Relaxed structures from a DFT study of these cases:
- an N vacancy with added O near the interface of Si3N4 on Si(001)
- an N vacancy near the interface of Si3N4 on Si(001)

They can include metastable forms and reference structures, such as a clean host or a free molecule. Learned potentials proposed many of the starting structures, and made any amorphous part.

A periodic cell (H18N71OSi163, charge +1), relaxed in r2SCAN:
253
Lattice="11.5491 0 0 0 11.5491 0 0.5542 0.4135 28.1478" pbc="T T T"
N 6.857 3.533 0.019
Si 6.569 8.957 0.045
N 11.39 5.015 0.077
N 6.557 10.646 0.123
H 0.094 5.981 0.25
N 4.033 3.945 0.484
N 4.159 0.216 0.579
Si 9.721 0.454 0.804
Si 9.92 4.542 0.972
Si 9.726 8.469 0.965
Si 2.472 3.457 1.145
Si 5.645 3.8 1.215
Si 2.544 11.519 1.228
Si 2.815 7.72 1.324
Si 5.647 11.413 1.42
Si 5.213 7.831 1.541
Si 9.971 2.362 2.22
Si 2.123 5.66 2.344
Si 9.768 6.38 2.366
Si 5.888 5.807 2.509
Si 9.637 10.198 2.486
Si 5.994 1.917 2.577
Si 2.164 9.634 2.57
Si 2.264 1.799 2.701
Si 5.72 9.671 2.931
Si 8.038 2.155 3.724
Si 0.181 6.047 3.696
Si 0.202 2.14 3.79
Si 7.875 6.044 3.77
Si 0.104 9.875 3.767
Si 3.967 5.766 3.888
Si 7.829 9.839 3.953
Si 4.145 1.925 4.053
Si 3.84 9.727 4.218
Si 0.184 4.101 5.109
Si 7.93 4.071 5.116
Si 0.169 7.915 5.138
Si 0.168 0.215 5.193
Si 7.895 0.262 5.224
Si 7.855 7.877 5.242
Si 4.047 3.919 5.303
Si 3.952 7.694 5.323
Si 4.006 0.114 5.492
Si 9.83 4.045 6.514
Si 9.813 7.845 6.548
Si 9.812 0.167 6.596
Si 2.062 4.02 6.566
Si 6.021 4.02 6.562
Si 2.02 7.833 6.614
Si 5.937 7.83 6.607
Si 2.014 0.192 6.689
Si 6.015 0.176 6.685
Si 9.813 2.136 7.913
Si 9.818 5.934 7.93
Si 9.812 9.754 7.941
Si 2.037 2.141 7.99
Si 5.979 2.135 7.983
Si 2.054 5.919 7.963
Si 5.973 5.918 7.965
Si 2.066 9.755 7.974
Si 5.981 9.751 7.984
Si 4.008 2.141 9.297
Si 7.915 2.131 9.318
Si 4.01 5.945 9.287
Si 7.901 5.929 9.311
Si 11.709 5.915 9.339
Si 7.907 9.726 9.343
Si 11.713 9.729 9.35
Si 4.018 9.762 9.303
Si 11.681 2.133 9.352
Si 4.012 0.169 10.596
Si 7.918 0.17 10.614
Si 11.706 0.156 10.629
Si 7.899 4.044 10.716
Si 11.709 4.042 10.745
Si 4.003 4.057 10.682
Si 4.014 7.836 10.698
Si 7.886 7.801 10.733
Si 11.72 7.802 10.743
Si 5.961 11.716 11.899
Si 2.09 0.18 11.955
Si 5.932 4.066 12.03
Si 9.818 11.665 12.013
Si 2.107 4.066 12.089
Si 9.806 4.052 12.119
Si 2.109 7.822 12.113
Si 5.93 7.808 12.08
Si 9.799 7.771 12.118
Si 5.942 2.077 13.25
Si 2.146 2.086 13.339
Si 9.839 2.058 13.338
Si 2.048 9.837 13.336
Si 5.981 9.829 13.28
Si 9.776 9.738 13.381
Si 5.907 5.901 13.538
Si 2.123 5.919 13.585
Si 9.798 5.905 13.609
Si 7.858 1.982 14.55
Si 4.036 9.935 14.552
Si 11.798 2.04 14.695
Si 4.079 2.078 14.682
Si 7.842 9.707 14.715
Si 11.685 9.774 14.735
Si 7.808 5.856 14.942
Si 4.032 5.91 15.044
Si 11.76 5.958 15
Si 4.04 8.154 15.987
Si 7.855 11.69 15.965
Si 7.854 3.734 16.059
Si 4.056 11.748 16.069
Si 11.637 11.707 16.07
Si 11.717 3.885 16.213
Si 7.722 7.854 16.218
Si 11.752 7.987 16.282
Si 4.127 3.744 16.369
H 9.592 9.874 17.056
Si 9.679 0.71 17.335
Si 2.054 3.06 17.349
Si 9.751 3.169 17.301
Si 2.064 11.661 17.34
Si 9.677 8.406 17.369
Si 2.269 8.575 17.423
Si 6.023 11.627 17.415
Si 5.796 8.44 17.495
Si 6.163 3.147 17.625
N 6.023 10.054 18.207
N 2.163 10.175 18.25
N 1.831 1.635 18.357
N 6.254 1.503 18.463
N 2.554 7.279 18.533
O 11.897 5.683 18.704
N 5.421 7.226 18.688
N 9.623 4.042 18.868
N 6.471 4.299 18.927
H 6.749 10.015 18.931
H 6.227 6.715 19.029
Si 3.944 6.679 19.38
H 11.244 7.695 19.402
N 3.703 4.906 19.463
Si 1.09 7.104 19.51
N 11.18 10.077 19.489
Si 10.027 11.349 19.513
Si 11.061 4.671 19.632
Si 8.05 4.117 19.662
Si 9.918 8.844 19.667
Si 1.308 10.151 19.797
Si 1.009 1.549 19.93
H 10.254 2.007 20.029
N 10.878 1.209 20.088
Si 6.384 1.669 20.232
Si 5.177 4.212 20.163
N 8.864 10.274 20.261
N 0.857 3.431 20.364
N 1.607 8.688 20.51
N 7.755 2.667 20.617
Si 2.307 4.717 20.563
N 5.015 2.622 20.688
N 1.69 11.633 20.734
N 1.623 6.244 20.87
H 4.008 10.179 20.9
N 9.236 7.867 20.987
N 8.284 5.127 21.052
N 4.053 7.083 21.139
H 6.133 8.648 21.086
N 10.809 5.192 21.259
H 6.483 5.683 21.465
Si 2.487 7.674 21.49
N 6.024 0.574 21.55
N 5.69 5.063 21.577
Si 8.36 9.314 21.624
Si 9.456 6.262 21.686
N 6.633 9.26 21.727
Si 8.309 3.642 21.95
Si 11.297 3.654 21.942
N 4.004 10.406 21.895
N 3.126 4.363 21.988
Si 4.899 1.788 22.2
Si 4.281 5.717 22.245
Si 2.671 11.482 22.223
N 9.85 2.873 22.269
Si 5.706 10.587 22.311
N 3.191 1.569 22.445
H 11.592 8.752 22.466
H 11.046 11.516 22.79
Si 2.546 3.076 22.951
N 0.83 3.052 23.106
N 11.293 7.981 23.052
N 2.406 8.056 23.087
N 8.96 9.578 23.264
N 9.226 6.477 23.415
N 8.04 3.826 23.655
N 8.247 0.975 23.828
N 5.461 2.077 23.84
Si 9.158 2.43 23.808
Si 9.808 8.122 23.841
N 2.082 10.826 23.771
N 10.899 11.544 23.797
N 4.233 5.954 23.945
Si 1.097 7.437 23.929
N 6.063 10.85 24.015
N 1.351 5.793 24.104
H 4.454 7.927 24.228
Si 9.237 11.108 24.186
Si 2.675 9.239 24.276
Si 6.614 0.911 24.45
N 3.05 3.527 24.488
Si 8.39 5.338 24.474
H 0.605 5.298 24.591
N 4.315 8.837 24.657
Si 12.003 2.757 24.775
Si 2.824 5.231 24.778
Si 0.805 11.539 24.758
N 7.039 6.29 24.905
N 10.305 2.535 24.994
Si 4.48 2.805 25.121
Si 5.495 5.649 25.058
N 1.416 8.443 25.312
Si 5.566 9.776 25.284
N 1.307 1.494 25.482
N 10.106 8.411 25.559
N 5.235 4.154 25.833
N 11.965 4.079 25.868
N 8.818 10.86 25.858
N 9.123 4.878 25.991
N 11.896 10.724 26.137
N 6.59 1.021 26.194
Si 10.32 3.716 26.209
N 3.937 1.71 26.322
N 6.997 8.847 26.276
Si 11.678 9.044 26.256
Si 8.829 9.244 26.355
N 2.807 5.383 26.514
Si 6.783 7.085 26.457
N 4.76 10.568 26.527
N 5.2 6.541 26.598
Si 2.309 1.716 26.918
Si 8.011 0.402 27.041
Si 5.053 0.62 27.01
H 4.047 10.027 26.998
Si 4.433 5.094 27.104
Si 1.416 4.572 27.15
H 10.272 3.225 27.582
Si 8.592 5.073 27.669
N 7.82 6.584 27.685
Si 12.001 11.079 27.82
N 9.044 1.337 27.91
N 2.066 3.18 27.917
H 2.987 8.316 28.041
N 11.613 9.252 28.022
N 2.037 11.887 27.979
H 7.75 2.978 28.117
H 8.413 7.309 28.077
N 8.851 9.015 28.064

A periodic cell (H18N71OSi163, net moment 1 μB), relaxed in r2SCAN:
253
Lattice="11.5491 0 0 0 11.5491 0 0.5542 0.4135 28.1478" pbc="T T T"
N 6.864 3.533 0.022
Si 6.567 8.956 0.046
N 11.4 5.03 0.085
N 6.561 10.644 0.122
H 0.108 5.993 0.266
N 4.041 3.937 0.463
N 4.162 0.232 0.573
Si 9.718 0.462 0.803
Si 9.923 4.559 0.973
Si 9.721 8.474 0.975
Si 2.482 3.463 1.142
Si 5.645 3.8 1.209
Si 2.553 11.524 1.234
Si 2.817 7.725 1.321
Si 5.65 11.418 1.413
Si 5.213 7.834 1.541
Si 9.97 2.372 2.218
Si 2.127 5.663 2.338
Si 9.77 6.389 2.372
Si 5.887 5.808 2.504
Si 9.632 10.208 2.487
Si 5.996 1.919 2.575
Si 2.167 9.638 2.569
Si 2.269 1.807 2.702
Si 5.718 9.677 2.926
Si 8.039 2.16 3.724
Si 0.186 6.05 3.695
Si 0.204 2.145 3.786
Si 7.875 6.046 3.769
Si 0.103 9.88 3.764
Si 3.967 5.767 3.882
Si 7.825 9.845 3.953
Si 4.148 1.927 4.052
Si 3.841 9.73 4.216
Si 0.185 4.104 5.107
Si 7.93 4.075 5.115
Si 0.171 7.919 5.134
Si 0.168 0.219 5.191
Si 7.894 0.266 5.225
Si 7.854 7.88 5.239
Si 4.047 3.922 5.298
Si 3.949 7.694 5.312
Si 4.006 0.117 5.49
Si 9.831 4.05 6.512
Si 9.815 7.848 6.544
Si 9.812 0.17 6.596
Si 2.064 4.022 6.562
Si 6.02 4.023 6.558
Si 2.022 7.837 6.609
Si 5.929 7.83 6.594
Si 2.015 0.194 6.686
Si 6.013 0.178 6.682
Si 9.814 2.14 7.912
Si 9.818 5.939 7.929
Si 9.813 9.755 7.94
Si 2.04 2.144 7.985
Si 5.977 2.138 7.978
Si 2.056 5.922 7.957
Si 5.968 5.923 7.955
Si 5.972 9.745 7.969
Si 2.069 9.757 7.97
Si 4.009 2.143 9.295
Si 7.911 2.134 9.311
Si 11.686 2.138 9.348
Si 4.01 5.945 9.284
Si 7.892 5.934 9.299
Si 11.713 5.918 9.335
Si 7.893 9.718 9.322
Si 11.718 9.732 9.347
Si 4.019 9.763 9.302
Si 4.014 0.171 10.594
Si 7.898 0.157 10.583
Si 11.714 0.16 10.623
Si 11.717 4.047 10.742
Si 4.001 4.058 10.68
Si 7.886 4.054 10.703
Si 4.018 7.834 10.696
Si 7.882 7.801 10.726
Si 11.729 7.804 10.742
Si 5.963 0.185 11.9
Si 2.098 0.193 11.958
Si 5.926 4.065 12.031
Si 9.794 11.65 11.959
Si 2.113 4.062 12.097
Si 9.796 4.055 12.087
Si 2.12 7.819 12.117
Si 5.931 7.808 12.084
Si 9.799 7.764 12.104
Si 9.803 2.038 13.255
Si 5.909 2.088 13.272
Si 2.068 9.841 13.329
Si 5.983 9.841 13.271
Si 2.143 2.088 13.359
Si 9.788 9.738 13.35
Si 5.899 5.897 13.544
Si 2.146 5.918 13.596
Si 9.81 5.899 13.593
Si 7.858 1.997 14.524
Si 11.716 2.028 14.598
Si 4.051 9.981 14.561
Si 4.063 2.132 14.743
Si 7.861 9.722 14.686
Si 11.695 9.768 14.71
Si 7.819 5.838 14.922
Si 11.771 5.923 14.991
Si 4.044 5.915 15.09
Si 7.863 11.706 15.934
Si 4.095 8.194 15.981
Si 11.646 11.719 16.012
Si 7.887 3.728 16.067
Si 11.727 3.8 16.119
Si 4.035 11.784 16.105
Si 7.76 7.853 16.166
Si 11.818 7.972 16.249
Si 4.083 3.767 16.476
H 9.613 9.805 17.122
Si 9.697 0.682 17.297
Si 1.994 2.849 17.253
Si 9.806 3.158 17.296
Si 9.728 8.319 17.326
Si 2.322 8.64 17.408
Si 2.015 11.729 17.361
Si 6.036 11.667 17.389
Si 5.876 8.496 17.471
Si 6.187 3.192 17.626
N 6.068 10.099 18.191
N 2.114 10.213 18.258
N 6.281 1.532 18.449
N 1.683 1.569 18.479
N 2.687 7.412 18.584
N 5.582 7.314 18.713
H 6.304 6.602 18.786
N 9.763 4.046 18.87
N 6.58 4.333 18.933
H 6.803 10.062 18.909
O 1.114 4.891 19.045
H 11.504 7.303 19.036
N 3.878 5.06 19.442
Si 4.104 6.797 19.404
Si 9.954 11.208 19.435
N 11.145 9.936 19.474
Si 1.304 7.371 19.631
Si 9.835 8.758 19.63
Si 8.166 4.104 19.662
Si 11.26 4.354 19.755
Si 1.266 10.183 19.802
Si 0.834 1.425 20.031
N 10.715 0.957 20.21
Si 6.408 1.684 20.208
Si 5.271 4.272 20.163
N 8.771 10.132 20.157
Si 2.333 4.922 20.326
H 10.083 1.737 20.357
N 7.804 2.645 20.6
N 0.595 3.049 20.582
N 1.657 8.789 20.598
N 5.068 2.672 20.679
N 1.61 11.578 20.812
N 1.713 6.395 20.926
H 4.015 10.272 20.877
N 9.292 7.793 20.992
N 8.359 5.081 21.078
H 6.125 8.643 21.078
N 4.154 7.17 21.178
N 10.91 5.101 21.292
N 6.009 0.566 21.511
H 6.487 5.744 21.546
N 5.733 5.072 21.627
Si 2.606 7.774 21.566
Si 8.355 9.243 21.611
Si 9.56 6.183 21.69
N 6.629 9.227 21.744
N 3.052 4.387 21.83
N 3.997 10.403 21.891
Si 11.269 3.518 22.018
Si 8.306 3.605 21.972
Si 4.891 1.792 22.159
Si 4.267 5.704 22.206
Si 2.66 11.48 22.242
N 9.803 2.79 22.337
Si 5.71 10.58 22.298
N 3.181 1.578 22.388
H 11.61 8.783 22.495
Si 2.514 3.107 22.849
H 11.04 11.567 22.802
N 11.322 7.997 23.067
N 0.824 3.03 23.19
N 2.439 8.097 23.154
N 8.972 9.556 23.242
N 9.281 6.444 23.421
N 8.016 3.819 23.684
N 8.235 0.955 23.847
N 5.453 2.047 23.813
Si 9.828 8.103 23.838
N 2.106 10.845 23.82
N 10.901 11.533 23.811
Si 9.125 2.421 23.869
N 4.221 5.947 23.913
Si 1.118 7.447 23.947
N 6.064 10.835 24.007
N 1.357 5.801 24.099
H 4.452 7.939 24.245
Si 9.237 11.092 24.181
Si 6.601 0.896 24.442
N 3.078 3.533 24.387
Si 2.684 9.262 24.353
H 0.596 5.295 24.542
Si 8.395 5.336 24.473
Si 2.826 5.212 24.748
N 4.321 8.831 24.712
Si 11.993 2.749 24.824
Si 0.804 11.545 24.779
N 7.042 6.301 24.883
N 10.287 2.523 25.045
Si 5.494 5.646 25.018
Si 4.472 2.802 25.07
Si 5.578 9.78 25.295
N 1.417 8.441 25.352
N 1.298 1.494 25.528
N 10.105 8.405 25.563
N 5.242 4.144 25.792
N 11.954 4.087 25.891
N 8.815 10.847 25.856
N 9.118 4.889 26.001
N 6.588 1.022 26.188
Si 10.311 3.727 26.234
N 11.887 10.724 26.152
N 3.931 1.734 26.312
N 6.994 8.845 26.281
Si 11.669 9.045 26.274
Si 6.773 7.08 26.441
Si 8.827 9.234 26.358
N 2.817 5.346 26.488
N 4.763 10.589 26.526
N 5.197 6.525 26.57
Si 2.311 1.722 26.936
Si 8.009 0.398 27.032
Si 5.047 0.644 27.001
H 4.064 10.041 27.009
Si 4.445 5.069 27.072
Si 1.419 4.578 27.155
H 10.261 3.252 27.614
Si 8.588 5.085 27.673
N 7.799 6.586 27.683
Si 12.002 11.084 27.831
N 9.043 1.335 27.902
N 2.06 3.185 27.933
H 2.992 8.321 28.037
N 11.61 9.256 28.038
N 2.043 11.888 27.991
H 7.761 2.979 28.117
H 8.391 7.315 28.07
N 8.848 9.007 28.067

A periodic cell (H18N71OSi163, charge -1), relaxed in r2SCAN:
253
Lattice="11.5491 0 0 0 11.5491 0 0.5542 0.4135 28.1478" pbc="T T T"
N 6.841 3.525 0.014
Si 6.545 8.945 0.014
N 11.381 5.006 0.065
N 6.542 10.635 0.104
H 0.076 5.977 0.222
N 4.016 3.936 0.455
N 4.145 0.215 0.551
Si 9.703 0.452 0.783
Si 9.707 8.464 0.948
Si 9.908 4.541 0.961
Si 2.458 3.453 1.124
Si 5.622 3.799 1.199
Si 2.535 11.518 1.212
Si 2.807 7.723 1.324
Si 5.633 11.411 1.393
Si 5.204 7.835 1.534
Si 9.957 2.36 2.21
Si 2.115 5.662 2.34
Si 9.761 6.38 2.359
Si 5.876 5.808 2.499
Si 9.627 10.197 2.472
Si 5.979 1.916 2.564
Si 2.158 9.641 2.568
Si 2.257 1.802 2.691
Si 5.712 9.68 2.918
Si 8.024 2.162 3.72
Si 0.174 6.056 3.696
Si 0.193 2.147 3.784
Si 7.867 6.05 3.766
Si 0.095 9.884 3.764
Si 3.961 5.775 3.886
Si 7.821 9.849 3.948
Si 4.136 1.932 4.048
Si 3.839 9.739 4.215
Si 0.18 4.109 5.11
Si 7.926 4.08 5.118
Si 0.165 7.927 5.142
Si 0.163 0.224 5.195
Si 7.891 0.27 5.228
Si 7.851 7.888 5.243
Si 4.046 3.93 5.303
Si 3.952 7.707 5.323
Si 4.005 0.125 5.494
Si 9.827 4.061 6.522
Si 9.809 0.183 6.606
Si 2.062 4.035 6.568
Si 6.019 4.035 6.571
Si 5.934 7.846 6.614
Si 2.022 7.851 6.618
Si 9.809 7.864 6.559
Si 2.013 0.206 6.693
Si 6.013 0.19 6.694
Si 9.816 2.155 7.928
Si 9.819 5.953 7.945
Si 2.041 2.158 7.995
Si 5.982 2.151 7.996
Si 2.059 5.937 7.968
Si 5.975 5.936 7.976
Si 2.071 9.772 7.985
Si 5.982 9.765 8
Si 9.813 9.773 7.962
Si 4.009 2.162 9.31
Si 7.918 2.154 9.336
Si 4.012 5.964 9.303
Si 7.9 5.952 9.333
Si 4.02 9.783 9.325
Si 11.691 2.158 9.365
Si 11.719 5.938 9.351
Si 7.905 9.75 9.368
Si 11.723 9.752 9.369
Si 4.017 0.196 10.618
Si 7.921 0.197 10.64
Si 11.725 0.184 10.647
Si 4.005 4.078 10.701
Si 7.902 4.068 10.74
Si 4.02 7.854 10.721
Si 11.729 4.069 10.763
Si 7.897 7.823 10.766
Si 11.738 7.823 10.765
Si 5.961 0.22 11.931
Si 2.104 0.219 11.991
Si 9.833 11.702 12.023
Si 2.121 4.09 12.128
Si 5.929 4.089 12.057
Si 9.821 4.079 12.127
Si 5.933 7.833 12.112
Si 9.823 7.789 12.148
Si 2.124 7.836 12.152
Si 5.915 2.12 13.315
Si 9.887 2.092 13.349
Si 5.982 9.872 13.294
Si 2.156 2.118 13.396
Si 9.812 9.771 13.391
Si 2.068 9.865 13.359
Si 2.146 5.937 13.643
Si 5.903 5.92 13.572
Si 9.842 5.917 13.64
Si 7.888 2.033 14.531
Si 4.048 10.004 14.589
Si 11.803 2.108 14.745
Si 7.865 9.75 14.699
Si 4.064 2.169 14.791
Si 11.713 9.805 14.768
Si 7.831 5.864 14.937
Si 4.054 5.926 15.13
Si 11.791 5.911 15.075
Si 7.886 11.741 15.934
Si 4.072 8.215 16.007
Si 4.037 0.259 16.135
Si 7.924 3.755 16.069
Si 11.678 11.75 16.091
Si 7.744 7.883 16.173
Si 11.789 7.986 16.284
Si 0.336 3.849 16.353
Si 4.085 3.779 16.548
H 9.6 9.848 17.071
Si 9.701 0.719 17.325
Si 9.833 3.191 17.311
Si 9.695 8.372 17.339
Si 2.298 8.621 17.446
Si 6.059 11.71 17.381
Si 5.864 8.547 17.479
Si 2.049 11.739 17.455
Si 6.22 3.223 17.623
Si 2.125 3.304 18
N 6.101 10.149 18.174
N 2.141 10.195 18.302
N 6.306 1.558 18.445
N 1.777 1.595 18.537
N 2.634 7.295 18.508
O 11.848 5.652 18.692
N 5.554 7.423 18.756
N 9.676 4.026 18.879
N 6.639 4.343 18.925
H 6.324 6.787 18.944
H 6.843 10.102 18.884
N 4.087 5.09 19.419
Si 4.085 6.8 19.395
Si 1.123 7.03 19.44
H 11.24 7.627 19.41
N 11.138 9.985 19.467
Si 9.954 11.233 19.466
Si 9.91 8.729 19.643
Si 8.162 4.089 19.677
Si 11.121 4.59 19.687
Si 1.252 10.085 19.831
Si 0.835 1.462 20.023
N 10.721 1.024 20.198
Si 6.415 1.687 20.206
H 10.095 1.821 20.238
Si 5.394 4.309 20.182
Si 2.535 4.623 20.17
N 8.79 10.155 20.18
N 0.552 3.215 20.434
N 1.564 8.595 20.496
N 7.799 2.637 20.627
N 5.099 2.704 20.671
N 1.746 6.111 20.712
N 1.569 11.536 20.821
N 9.225 7.808 20.998
H 6.116 8.676 21.016
H 3.93 10.031 20.95
N 8.326 5.083 21.084
N 4.092 7.132 21.167
N 10.848 5.184 21.304
Si 2.47 7.57 21.448
N 5.989 0.571 21.497
H 6.502 5.8 21.621
Si 8.329 9.258 21.587
N 5.78 5.094 21.681
Si 9.491 6.214 21.701
N 6.602 9.235 21.717
N 3.154 4.31 21.803
Si 11.259 3.595 21.939
N 3.981 10.387 21.904
Si 8.291 3.617 21.978
Si 4.884 1.808 22.133
Si 4.264 5.681 22.184
Si 2.644 11.464 22.209
N 9.812 2.839 22.323
Si 5.684 10.582 22.267
N 3.176 1.56 22.357
H 11.563 8.692 22.396
Si 2.522 3.092 22.822
H 11.026 11.528 22.779
N 2.367 8.025 23.045
N 11.266 7.967 23.039
N 0.816 3.03 23.105
N 8.93 9.555 23.24
N 9.22 6.451 23.433
N 8.002 3.802 23.692
N 8.224 0.954 23.828
N 5.434 2.05 23.8
Si 9.131 2.415 23.837
Si 9.782 8.103 23.821
N 2.082 10.819 23.781
N 10.882 11.518 23.788
N 4.191 5.931 23.9
Si 1.069 7.417 23.902
N 6.041 10.835 23.983
N 1.325 5.773 24.066
H 4.442 7.917 24.178
Si 2.654 9.213 24.226
Si 9.216 11.085 24.16
Si 6.585 0.894 24.417
N 3.039 3.515 24.384
H 0.566 5.263 24.508
Si 8.37 5.319 24.473
N 4.288 8.811 24.638
Si 2.797 5.201 24.725
Si 0.792 11.522 24.744
Si 11.993 2.74 24.757
N 7.013 6.273 24.891
N 10.29 2.502 25.017
Si 5.46 5.634 25.006
Si 4.448 2.793 25.054
Si 5.532 9.768 25.244
N 1.395 8.421 25.287
N 1.286 1.479 25.483
N 10.088 8.398 25.545
N 5.209 4.135 25.788
N 8.802 10.842 25.844
N 11.949 4.065 25.853
N 9.11 4.865 25.998
N 11.883 10.708 26.126
N 6.568 1.006 26.169
Si 10.31 3.701 26.207
Si 11.662 9.028 26.231
N 3.913 1.715 26.291
N 6.974 8.831 26.266
Si 8.811 9.227 26.338
Si 6.749 7.065 26.433
N 2.788 5.343 26.471
N 4.74 10.563 26.5
N 5.167 6.521 26.566
Si 2.29 1.706 26.9
H 4.001 10.034 26.944
Si 5.028 0.62 26.974
Si 7.991 11.938 27.013
Si 1.399 4.559 27.126
Si 4.415 5.066 27.059
H 10.279 3.241 27.595
Si 8.573 5.068 27.66
N 7.781 6.571 27.674
Si 11.987 11.065 27.802
N 9.02 1.326 27.893
N 2.044 3.17 27.911
H 2.974 8.319 28.043
N 11.596 9.239 28.008
N 2.023 11.879 27.97
H 7.732 2.969 28.109
H 8.374 7.302 28.055
N 8.83 8.998 28.05
